We ran PBEsol on HSE06 geometries on Mg on Zr's site next to N on O's site in monoclinic ZrO2 (P21/c) (charge 0, spin 1/2, on the O site with 3 Zr at a mean 2.09 Å, about C1 symmetry, nucleus: Zr with 6 O at 2.05 to 2.31 Å and 1 N at 2.26 Å, 2.26 Å from the atom with the most spin) (remark: the isotropic part lacks core polarization) and found that its axial hyperfine parameter b of ⁹¹Zr (defined by A∥ = a + 2b) is 0.44 MHz.

We ran r²SCAN+rVV10 on a bilayer of PtSSe (Se-Pt-S from the bottom) on PtS2 in AbC AbC stacking (sites lettered from the bottom, anions in capitals, strained to a common lattice) (remark: not checked against measurements) and found that its distance from the top atomic plane of the lower layer to the bottom atomic plane of the upper layer is 2.925 Å, its ΔV (top vacuum − bottom vacuum) is -543.7 mV, its rigid-layer shear (C) mode frequency is 19.5 cm⁻¹, its wavenumber of the rigid-layer breathing mode is 23.7 cm⁻¹ and its electron transfer between the layers (positive when the upper layer gains electrons) is -6.17 ×10¹² cm⁻².